According to r2SCAN with HSE06's opening, the CeO_x-layered amorphous SiO2/largely crystalline HfO2 stack at a cation areal density of 3.6×10¹⁴ cm⁻² (remark: a learned potential made the glass; this method failed its lab check) has a calculated energy gap of the slab of 2.695 eV.

At the r2SCAN with HSE06's opening level, a-SiO2/largely crystalline HfO2 with a layer of (Sn,Nd)O_x, Sn:Nd = 75:25 (remark: a learned potential made the glass; 4f levels left out) shows a calculated energy gap of the slab of 3.782 eV.

According to r2SCAN with HSE06's opening, a-SiO2/largely crystalline HfO2 with a layer of (Mo,V)O_x, Mo:V = 75:25 (remark: a learned potential made the glass) has a calculated energy gap of the slab of 3.029 eV.

According to r2SCAN with HSE06's opening, the RaO_x-layered amorphous SiO2/largely crystalline HfO2 stack (remark: a learned potential made the glass) has a calculated energy gap of the slab of 4.357 eV.

According to r2SCAN with HSE06's opening, amorphous SiO2/largely crystalline HfO2 with an oxide layer of 3.6×10¹⁴ cations/cm², of which 50% are In and 50% are Li (remark: a learned potential made the glass; this method failed its lab check) has a calculated energy gap of the slab of 4.518 eV.

At the r2SCAN with HSE06's opening level, a-SiO2/largely crystalline HfO2 with a layer of (Ba,Ga)O_x, Ba:Ga = 75:25 (remark: a learned potential made the glass) shows a calculated energy gap of the slab of 4.658 eV.

At the r2SCAN with HSE06's opening level, a-SiO2/largely crystalline HfO2 with a layer of (Li,Sr)O_x, Li:Sr = 50:50 (remark: a learned potential made the glass) shows a calculated energy gap of the slab of 4.855 eV.

At the r2SCAN with HSE06's opening level, a-SiO2/largely crystalline HfO2 with a layer of (Po,Ta)O_x, Po:Ta = 75:25 (remark: a learned potential made the glass) shows a calculated energy gap of the slab of 3.719 eV.

At the r2SCAN with HSE06's opening level, a-SiO2/largely crystalline HfO2 with a layer of (V,Zr)O_x, V:Zr = 50:50 (remark: a learned potential made the glass) shows a calculated energy gap of the slab of 3.141 eV.

At the r2SCAN with HSE06's opening level, amorphous SiO2/largely crystalline HfO2 with an oxide layer of W, at 3.6×10¹⁴ cations/cm² (remark: a learned potential made the glass; this method failed its lab check) shows a calculated energy gap of the slab of 3.970 eV.

According to r2SCAN with HSE06's opening, a-SiO2/largely crystalline HfO2 with a layer of (Ge,Ca)O_x, Ge:Ca = 75:25 (remark: a learned potential made the glass) has a calculated energy gap of the slab of 4.622 eV.

At the r2SCAN with HSE06's opening level, a-SiO2/largely crystalline HfO2 with a layer of (Sr,Pr)O_x, Sr:Pr = 75:25 (remark: a learned potential made the glass; 4f levels left out) shows a calculated energy gap of the slab of 4.859 eV.

According to r2SCAN with HSE06's opening, a-SiO2/largely crystalline HfO2 with a layer of (Eu,Nb)O_x, Eu:Nb = 50:50 (remark: a learned potential made the glass; 4f levels left out) has a calculated energy gap of the slab of 4.090 eV.

According to r2SCAN with HSE06's opening, amorphous SiO2/largely crystalline HfO2 with an oxide layer of 50% Al and 50% W (remark: a learned potential made the glass) has a calculated energy gap of the slab of 4.000 eV.

According to r2SCAN with HSE06's opening, amorphous SiO2/largely crystalline HfO2 with an oxide layer of 75% Ge and 25% In (remark: a learned potential made the glass) has a calculated energy gap of the slab of 4.482 eV.

At the r2SCAN with HSE06's opening level, a-SiO2/largely crystalline HfO2 with a layer of (Gd,Nb)O_x, Gd:Nb = 50:50 (remark: a learned potential made the glass; 4f levels left out) shows a calculated energy gap of the slab of 4.031 eV.